{"formula": "monoclinic HfO2(-111), starting from the bare surface, with 2 Br put in place of O at 3.1 per nm²", "case": "recoil ejection of HfBr2 from the surface, Hf at z_top − 2.50 Å (z_top = highest atom), HfBr2 kicked as one unit along the outward normal with its shared ligands, bonded to the surface via 4 Hf-O and 3 Br-Hf, A = 1.31 nm², T = 0 K, 30.62 eV recoil, single trajectory, fragment = kicked atoms + ligands that went with them − any that came off", "xc": "r²SCAN molecular dynamics", "sum of the atomic-sphere magnetic moments of the departing fragment at 312.98 fs [μ_B]": 0.00}
{"formula": "reconstructed a-Al2O3 surface with OH, further modified with 1.8 HF per nm²", "case": "recoil ejection of AlF2 from the surface, single trajectory, 18.77 eV kick to the whole AlF2 group along the outward normal (2 Al-O surface bonds, Al 1.68 Å below the topmost atom), 1.11 nm² cell at 0 K, fragment taken as the kicked atoms with the ligands they carried, less any lost on the way", "xc": "r²SCAN molecular dynamics", "remark": "may be off, as the trajectory didn't conserve energy well; a learned potential made the glass", "sum of the atomic-sphere magnetic moments of the departing fragment at 62.96 fs [μ_B]": 0.00, "sum of the atomic-sphere magnetic moments of the departing fragment at 76.46 fs [μ_B]": 0.00, "sum of the atomic-sphere magnetic moments of the departing fragment at 94.43 fs [μ_B]": 0.05, "sum of the atomic-sphere magnetic moments of the departing fragment at 141.91 fs [μ_B]": 0.00, "sum of the atomic-sphere magnetic moments of the departing fragment at 256.81 fs [μ_B]": 0.00}